Task: estimate the r2SCAN on HSE06 geometries result for a nearest-neighbor Sn_{Si}–C_{i} pair in diamond cubic silicon (#227) (charge -1, spin 1/2, about Cs symmetry, nucleus: C with 3 Si at 1.76 to 1.79 Å, part of the defect, 1.76 Å from the atom with the most spin) (remark: probably depends on the cell's size).
Answer: Voronoi atomic spin population ρ 0.008 electrons

Task: estimate the r2SCAN on HSE06 geometries result for a Mg_{Si} center in 4H-silicon carbide (4H polytype, charge -1, spin 1/2, on the quasi-cubic site of Si, about Cs symmetry, nucleus: C with 4 Si at 1.88 to 1.89 Å, 2.97 Å from the atom with the most spin, mean of 2 alike).
Answer: Voronoi atomic spin population ρ 0.013 electrons